With HSE06, we obtain for a substitutional Zn impurity at the Al site adjacent to a substitutional Zr impurity at the Al site in alpha-Al2O3 [No. 167] (-1 charge state, S = 1/2, symmetry close to C1) a N↑ − N↓ summed over all Al atoms of 0.03 electrons, a N↑ − N↓ summed over all O atoms of 0.26 electrons, a N↑ − N↓ summed over all Zn atoms of 0.01 electrons and a N↑ − N↓ summed over all Zr atoms of 0.70 electrons.
Calculations on a substitutional Zn impurity at the Al site adjacent to a substitutional Zr impurity at the Al site in wurtzite AlN (net charge -1, electron spin 1/2, roughly Cs local symmetry) with r²SCAN on HSE06 geometries yield a N↑ − N↓ summed over all Al atoms of 0.14 electrons, a N↑ − N↓ summed over all N atoms of 0.22 electrons, a N↑ − N↓ summed over all Zn atoms of 0.02 electrons and a N↑ − N↓ summed over all Zr atoms of 0.62 electrons.